Calculated properties

- orthorhombic PuBr₂Cl₂ in #65: r2SCAN+rVV10 average Bader volume per Pu atom 19.1 Å^3, average Bader volume per Br atom 35.9 Å^3, average Bader volume per Cl atom 33.0 Å^3
- orthorhombic CoNi₂Pt₆ in #69: r²SCAN magnetic moment per atom 0.69 μB per atom
- tetragonal Ag₂TcF₆ in #136: r²SCAN avg. Bader charge (Ag) 0.84 e, avg. Bader charge (Tc) 2.40 e, avg. Bader charge (F) -0.68 e
- RhAuSb4 in P21/c: r²SCAN unscreened plasma frequency 2.23 eV, rms electron group velocity at E_F 4.53 ×10⁵ m/s, resistivity–mean free path product (ρλ) 49.1 ×10⁻¹⁶ Ω m², plasma frequency along the direction where it is lowest 2.03 eV, ħω_p (max) 2.32 eV, electrical resistivity times electron mean free path (ρ·λ) for transport along the best axis 45.2 ×10⁻¹⁶ Ω m²
- Ca3Cu2Sb3 in Cmcm: r²SCAN calculated E_g (with SOC) 0.00 eV
- LaHg2 in P6/mmm: r²SCAN reflectance at 450 nm 45 %, reflectance at 550 nm 59 %, reflectance at 633 nm 67 %, reflectance at 650 nm 67 %
- Ca2Rh2Zn in Immm: r²SCAN volume-normalized absorption cross section of a small nanosphere in water (400–700 nm) 19 μm²/μm³, volume-normalized absorption cross section of a small nanosphere in water (700–1350 nm) 6.6 μm²/μm³
- monoclinic Cs₂Pa₂NpSe₆ in #12: r2SCAN+rVV10 atomic volume 36.1 Å^3/atom
- rhombohedral YGa₃ in #166: r²SCAN reflectance at 450 nm 67 %, reflectance at 550 nm 68 %, reflectance at 633 nm 70 %, reflectance at 650 nm 70 %
- orthorhombic Ca₂Ni₃Sn₂ in #51: r²SCAN ε″ (interband, 0.5 eV) 51, ε″ (interband, 0.75 eV) 31, ε″ (interband, 1 eV) 31, ε″ (interband, 1.25 eV) 29, ε″ (interband, 1.5 eV) 21, ε″ (interband, 2 eV) 14
- hexagonal Zr₅GeSb₃ in #193: r²SCAN real part ε_1 of the complex permittivity for 633 nm light -2.2, dielectric loss factor ε″ at 633 nm wavelength 18
- monoclinic Sc₄IrBi in #11: r²SCAN density of states at the Fermi level with spin-orbit coupling 0.77 per eV per atom
- Pd2CuGe4 in R-3m: r²SCAN unscreened plasma frequency 6.35 eV, rms electron group velocity at E_F 8.81 ×10⁵ m/s, resistivity–mean free path product (ρλ) 11.3 ×10⁻¹⁶ Ω m², plasma frequency along the direction where it is lowest 5.43 eV, ħω_p (max) 6.76 eV, electrical resistivity times electron mean free path (ρ·λ) for transport along the best axis 10.1 ×10⁻¹⁶ Ω m²
- monoclinic C₁₁H₁₂O₂S₂ in #4: r2SCAN+rVV10 shifted to the HSE06 gap optical absorption edge at 1 μm⁻¹ (direct transitions only) 3.72 eV, calculated absorption edge offset above E_g 0.00 eV, optical absorption edge at 10 μm⁻¹ (direct transitions only) 3.83 eV, direct absorption coefficient at 589 nm 0.00 per μm, ideal solar cell efficiency for a 0.5 μm thick absorber with direct absorption only 0.5 %
- orthorhombic CsEr₃Se₅ in #62: r2SCAN+rVV10 effective mass of holes in the a direction 0.75 m_e, b-axis hole mass m_h,b 0.85 m_e, c-axis hole effective mass 2.2 m_e
- cubic ZrMn₃Rh₄ in #229: r²SCAN magnetic moment on the zirconium atom -0.22 μ_B, magnetic moment on the manganese atom 3.96 μ_B, magnetic moment on the rhodium atom 0.55 μ_B